Computed values

According to r²SCAN, Al₂In₄P₂As₃Sb (P1) has a mean electron effective mass of 0.10 electron masses. At the r²SCAN level, HfTiO₄ (I-4m2) (remark: doubtful) shows a mean electron effective mass of 0.85 electron masses. According to GGA-PBE, Mg₂AlIn₃S₈ (R-3m) has a mean electron effective mass of 0.39 electron masses. At the LDA level, Sn2S3Se (Pm) (remark: doubtful) shows a mean electron effective mass of 0.32 electron masses. According to r²SCAN, GeSn₂N₄ (P2₁/m) has a mean electron effective mass of 0.15 electron masses. According to vdW-DF-cx, a 2D form of LaOI (P4/nmm) (1-layer slab) has a mean electron effective mass of 0.70 electron masses. According to rev-vdW-DF2, InGa₂Se₃ (Cm) has a mean electron effective mass of 0.07 electron masses. According to LAK, BaSrSnTiO₆ (Pmm2) has a mean electron effective mass of 0.62 electron masses.